First-principles data

| Formula | Space group | Method | Wavelength (dip in reflectance) [nm] | Reflectance (dip in reflectance) [%] |
|---|---|---|---|---|
| SnPd2SrP | No. 129 | DFT-r2SCAN | 430 | 18 |
| PdAgZn6 | P-6m2 | DFT-r2SCAN | 550 | 41 |